{"compound": "a-SiO2 surface with an areal OH density of 4.1 × 10¹⁴ cm⁻²", "system": "reaction O-H* + O-SnI3* → (O)2SnI2* + HI (later ligand exchange; following O-H* + SnI4 → O-SnI3* + HI; the grafted Sn is bonded to one O of the surface), lateral cell size 1.45 nm²", "method": "transition-state theory on RPBE//r²SCAN+rVV10", "remark": "r2SCAN+rVV10 missed its lab check on barriers; one patch of a glass that a learned potential made", "log₁₀[k(100 °C)/s⁻¹] for the barrier-crossing step": -6.3, "log₁₀[k(200 °C)/s⁻¹] for the barrier-crossing step": -2.3, "log₁₀[k(300 °C)/s⁻¹] for the barrier-crossing step": 0.3, "log₁₀[k(400 °C)/s⁻¹] for the barrier-crossing step": 2.1}
{"compound": "β-Si3N4(0001) with 6.0 NH2 and 6.0 NH per nm²", "system": "reaction N-Zr(NMe2)3* + NH3 + NH3 → N-Zr(NH2)(NMe2)2* + HNMe2 + NH3 (co-reactant's ligand exchange; following N-H* + Zr(NMe2)4 → N-Zr(NMe2)3* + HNMe2; the grafted Zr is bonded to one NH and one NH2 of the surface), 1.50 nm² cell", "method": "transition-state theory on HSE06-D3(BJ)//r²SCAN+rVV10 with a ωB97M-V cluster correction", "remark": "r2SCAN+rVV10 missed its lab check on barriers", "log10 of the rate constant (s⁻¹) for reaction from the adsorbed state at 100 °C": -2.0, "log10 of the rate constant (s⁻¹) for reaction from the adsorbed state at 200 °C": 0.8, "log10 of the rate constant (s⁻¹) for reaction from the adsorbed state at 300 °C": 2.6, "log10 of the rate constant (s⁻¹) for reaction from the adsorbed state at 400 °C": 3.9}
{"compound": "Ge(001)-(2×1), bare except at the reaction site", "system": "reaction CH3* + H* → CH4(g) (recombinative desorption) at facing atoms of two dimer rows (Ge-CH3 and Ge-H), lateral cell area of 2.56 nm²", "method": "transition-state theory on RPBE//r²SCAN+rVV10", "remark": "r2SCAN+rVV10 missed its lab check on barriers", "lg(k/s⁻¹) at 300 °C": -3.4, "lg(k/s⁻¹) at 400 °C": -1.0, "lg(k/s⁻¹) at 500 °C": 0.8}